Computed values

Y$_{2}$C(0001)/V$_{2}$GaC(0001) interface | r²SCAN+rVV10 | work of separation: 3.13 J/m² | shortest distance across: 2.87 Å | contact potential: -0.196 eV
Ni$_{3}$P(100)/LuS(100) interface | r²SCAN+rVV10 | work of separation: 2.82 J/m² | shortest distance across: 2.22 Å | contact potential: 2.38 eV
TiRu(110)/GaP(110) interface | r²SCAN+rVV10 (remark: this method failed a lab check: work of separation) | work of separation: 3.00 J/m²
Pt(100)/HfSiO$_{4}$(110) interface | r²SCAN+rVV10 (remark: this method failed a lab check: work of separation) | work of separation: 1.02 J/m²